Simulation summary

Cd₅HgS₄Te₂ (space group P3m1)
functional: BEEF-vdW
remark: without LO-TO splitting
highest Γ-point phonon frequency: 267 1/cm

K₆SrF₈ (space group R-3)
functional: r²SCAN
ρ: 2.816 g/cm³
mean distance to the closest neighbouring atom: 2.505 Å
lattice constant a: 10.76 Å
c: 8.361 Å
average nearest-neighbor distance at the 7-coordinate K site: 2.819 Å

SnCu₂BaGe (space group I4mm)
functional: LDA
density of states within about 0.2 eV of the Fermi energy: 0.407 states/eV per atom

LuAlO3 (space group R3m)
functional: r²SCAN
directional harmonic mean hole mass ⟨1/mh*⟩⁻¹: 0.865 mₑ
median optical excitation energy: 9.597 eV